Simulation summary

Within HSE06-D3(BJ)//r2SCAN+rVV10, the reaction O-SiH3* + MeOH → O-SiH2(OMe)* + H2 (co-reactant's ligand exchange; following O-H* + SiH3(NiPr2) → O-SiH3* + HNiPr2; the grafted Si is bonded to one O of the surface) on α-cristobalite SiO2(101) with a single-silanol surface concentration of 4.9 × 10¹⁴ cm⁻² (calculated in a cell of 1.63 square nanometers) is found to have a lowest unoccupied level of the slab (after the step, with any gaseous product gone, relative to vacuum) of -1.07 eV. Within HSE06-D3(BJ)//r2SCAN+rVV10, the etch step (*C)3Si• + C2F6(g) → (*C)3SiF + CF3(CF2)(g) (the dangling bond taking F from C2F6) on H/4H-SiC(0001) at a coverage of one H on every surface Si site (computational cell spanning 0.98 nm² in the surface plane) (remark: on the hexagonally stacked one of this polytype's two terraces) is found to have a lowest unoccupied level of the slab (after the step, with any gaseous product gone, relative to vacuum) of -3.29 eV.